## TiN(111), with a full layer of F in the places of the next N versus amorphous SiO2 with 4.1 OH per nm², initial uptake of tricarbonyl(trimethylenemethane)ruthenium after the inhibitor (dimethylamino)trimethylsilane (100 Pa; a layer with a one-molecule gap in each cell wherever it stays), 10 Pa precursor partial pressure
transition-state theory on rev-vdW-DF2//r²SCAN+rVV10 (no better than guessing on published processes) results
remark: this method missed its lab check on sticking probabilities; first steps on ideal surfaces, not a film's selectivity; one patch of a glass that a learned potential made; the limits are for a further step that takes 1 s or no time; the reference surface relaxed to a lower form; the slab has a lower form; this approach missed its lab check on selectivity; uptake on F-covered TiN may be too high; uptake on SiO2 is rough
lower limit of log10 of the uptake rate on F-covered TiN over that on SiO2 (250 °C): -2.2
upper limit of log10 of the uptake rate on F-covered TiN over that on SiO2 (250 °C): 0.3